{"compound": "MgZn4Se3Te2", "space_group": "R3m", "system": "+2% biaxial strain in the (0001) plane, other dimensions held", "method": "DFT-PBEsol", "softest optical mode frequency at q = 0 (negative if unstable) [1/cm]": 27.80}
{"compound": "rhombohedral In7P6Sb", "space_group": "R3m", "system": "+4.5% shear strain between [1-100] and [11-20]", "method": "DFT-PBEsol", "energy relative to the unstrained structure [meV atom⁻¹]": 5.014, "shear stress [GPa]": 1.413}